At the PBEsol level, a (10-10)-oriented PdCo<sub>2</sub> surface (P-62m) (film thickness 15.5 Å) shows a net magnetic moment of 1.32 μB/atom.

At the r2SCAN+rVV10 level, a (10-10)-oriented NiBa<sub>2</sub>F<sub>6</sub> surface (P-3m1) (film thickness 9.9 Å) shows a net magnetic moment of 0.22 μB/atom.

At the HSE06 level, CrTeSe<sub>4</sub> (P2/m) shows a net magnetic moment of 0.35 μB/atom.

According to HSE06, Ni<sub>5</sub>PdMn<sub>4</sub> (Pmmm) (remark: doubtful: it relaxed to a cell whose proportions differ from the given one's by over 8%) has a net magnetic moment of 2.10 μB/atom.

According to LDA, Cu<sub>2</sub>NiPd<sub>3</sub> (P4/mmm) has a net magnetic moment of 0.21 μB/atom.

According to HSE06, a (100)-oriented ZnNi<sub>8</sub>Co<sub>2</sub> surface (C2/m) (film thickness 12.2 Å) has a net magnetic moment of 0.95 μB/atom.

At the HISS level, the (110) surface of Hf5Mn4Ga (P4/mmm) (6.7 Å film) shows a net magnetic moment of 1.11 μB/atom.

At the r2SCAN level, a (001)-oriented slab of DySe (film thickness ~12 Å) (remark: doubtful: the cells may be in different spin or electronic states, so their differences needn't come from the stated change) shows a net magnetic moment of 2.27 μB/atom.